DFT results

When Sb substituting for Bi (site 2 of 3) in nevskite (BiSe) in P-3m1 (1 in 18) is calculated with PET-OMat-S+D3(BJ) (machine-learned potential), the substitution energy is 0.29 eV.